DFT results

AlFeV6 [Pm-3], double counting: fixed, kelvin: 600
functional: r²SCAN+DMFT at 600 K with a fixed double counting, paramagnetic
paramagnet's gap by DMFT: 0.0 eV
mass enhancement by DMFT: 1.23
electronic heat capacity coefficient γ by DMFT, per formula unit: 16.7 mJ/(mol K²)
paramagnet's largest lasting local moment along one axis by DMFT: 0.16 μB
largest instantaneous local moment along one axis by DMFT: 1.85 μB

MnTa [Pm-3m], double counting: fixed, kelvin: 600
functional: r²SCAN+DMFT at 600 K with a fixed double counting, paramagnetic
paramagnet's gap by DMFT: 0.0 eV
mass enhancement by DMFT: 1.11
electronic heat capacity coefficient γ by DMFT, per formula unit: 1.2 mJ/(mol K²)
paramagnet's largest lasting local moment along one axis by DMFT: 0.00 μB

Fe5B2 [Cmmm], double counting: fixed, kelvin: 600
functional: r²SCAN+DMFT at 600 K with a fixed double counting, paramagnetic
paramagnet's gap by DMFT: 0.0 eV

diiron silicide [P-3m1], double counting: fixed, kelvin: 600
functional: r²SCAN+DMFT at 600 K with a fixed double counting, paramagnetic
paramagnet's gap by DMFT: 0.0 eV
largest instantaneous local moment along one axis by DMFT: 2.49 μB

Mn2ScB2 [I4/mmm], double counting: fixed, kelvin: 600
functional: r²SCAN+DMFT at 600 K with a fixed double counting, paramagnetic
paramagnet's gap by DMFT: 0.0 eV

Ni4Mn [I4/m], double counting: fixed, kelvin: 600
functional: r²SCAN+DMFT at 600 K with a fixed double counting, paramagnetic
paramagnet's gap by DMFT: 0.0 eV
paramagnet's largest lasting local moment along one axis by DMFT: 3.31 μB
largest instantaneous local moment along one axis by DMFT: 3.53 μB

NiO [Fm-3m], double counting: following, kelvin: 600
functional: r²SCAN+DMFT at 600 K, paramagnetic
paramagnet's gap by DMFT: 5.0 eV
paramagnet's largest lasting local moment along one axis by DMFT: 1.88 μB
largest instantaneous local moment along one axis by DMFT: 1.91 μB
experiment: NiO (Fm-3m): band gap = 4.2 eV (probably from optical gap)

VLuO3 [Pnma], double counting: following, kelvin: 600
functional: r²SCAN+DMFT at 600 K, paramagnetic
paramagnet's gap by DMFT: 1.3 eV
paramagnet's largest lasting local moment along one axis by DMFT: 1.92 μB
largest instantaneous local moment along one axis by DMFT: 2.12 μB